Zn3AuPt2Y3 (space group #189) was studied in HSE06 (remark: doubtful: it includes the strain energy of another functional's geometry), where its formation energy equals -0.96 eV per atom.